DFT results

DFT-r2SCAN run on Au8SnZn2 (space group C2/m) finished: average Bader volume of Au = 19.6 Å3, average Bader volume of Zn = 11.1 Å3, average Bader volume of Sn = 20.6 Å3
DFT-r2SCAN run on GaInIr (space group P-62m) finished: average Bader volume of Ir = 22.2 Å3, average Bader volume of In = 16.2 Å3, average Bader volume of Ga = 13.3 Å3
DFT-r2SCAN run on Co7Ge6Zr4 (space group Im-3m) finished: average Bader volume of Zr = 13.0 Å3, average Bader volume of Co = 13.0 Å3, average Bader volume of Ge = 16.5 Å3
r2SCAN+rVV10 run on Be2(AsO4)(OH)·2H2O (space group P21/c) finished: average Bader volume of Be = 1.4 Å3, average Bader volume of H = 1.7 Å3, average Bader volume of As = 7.6 Å3, average Bader volume of O = 17.0 Å3